Simulation summary

When a Ga atom (with a share of the trapped electrons; neighbours O at 1.84, 1.90 and 1.99 Å; nearest metal In at 2.53 Å; 2.38 Å from the defect) at interstitial H (charge -1; as a hydroxyl; nearest metals Ga at 2.4 Å, Ga at 2.4 Å, Zn at 2.5 Å, In at 3.1 Å and In at 3.2 Å) in amorphous InGaZnO4 (cooled at 3 K/ps) is calculated with DFT (r2SCAN) (remark: a learned potential made the glass; metals trap two of the electrons, and in HSE06 such forms are almost never as stable as charge +1; includes a lasting rearrangement of the glass), the gain of s electrons in the atom's sphere (relative to the same atom without the defect) is 0.12.